1. SiO2 (P3121, No. 152), α-quartz type, equibiaxial tensile strain in the (11-20) plane, relaxed along the plane normal: r²SCAN distance between the Si-O neighbours that the load stretches most (at 14% biaxial strain) 1.687 Å, distance between the Si-O neighbours that the load stretches most (at 16% biaxial strain) 1.705 Å, distance between the Si-O neighbours that the load stretches most (at 18% biaxial strain) 1.725 Å, distance between the Si-O neighbours that the load stretches most (at 20% biaxial strain) 1.747 Å, distance between the Si-O neighbours that the load stretches most (at 22% biaxial strain) 1.769 Å, distance between the Si-O neighbours that the load stretches most (at 24% biaxial strain) 1.794 Å